Calculated properties

Q: What does HSE06 give for In9RbCs2 in I-4m2 (remark: doubtful: it includes the strain energy of another functional's geometry)?
A: The ΔE_mix vs. I-4m2 CsIn3 and I-4m2 RbIn3 is -2.292 meV per atom.

Q: What does GGA-PBEsol give for CsRb2In9 in I-4m2?
A: The ΔE_mix vs. I-4m2 CsIn3 and I-4m2 RbIn3 is 3.659 meV per atom.